According to DFT-r2SCAN, YCo2Pb (Pmma) has an energy of formation of -0.20 eV per atom.
According to DFT-r2SCAN, BaAg2SiO4 (I222) has an energy of formation of -2.02 eV per atom.
At the DFT-r2SCAN level, VCoAs (F-43m, no. 216) shows an energy of formation of -0.38 eV per atom.
According to DFT-r2SCAN, SrFeO2F (Imma, no. 74) has an energy of formation of -2.65 eV per atom.
According to r2SCAN+rVV10, NaLiGeS3 (P21) has an energy of formation of -0.99 eV per atom.
At the r2SCAN+rVV10 level, ThMnBiN (P4/nmm, no. 129) shows an energy of formation of -1.14 eV per atom.
According to DFT-r2SCAN, URuB (Pnma, no. 62) has an energy of formation of -0.29 eV per atom.
At the DFT-r2SCAN level, RuOs8Pd (P3m1, no. 156) (spin-restricted) shows an energy of formation of 0.03 eV per atom.
According to HSE06+D3, chalcopyrite CuInSe2 has an energy of formation of -0.54 eV per atom. In experiments on it, the formation enthalpy is -200 kJ/mol.
According to DFT-r2SCAN, LaYGe3 (Pmma) has an energy of formation of -0.82 eV per atom.
According to r2SCAN+rVV10, K2CaCrCl6 (P-1, no. 2) has an energy of formation of -2.22 eV per atom.
At the DFT-PBE level, LiAsO3 (R3c, no. 161) (spin-restricted) shows an energy of formation of -1.39 eV per atom.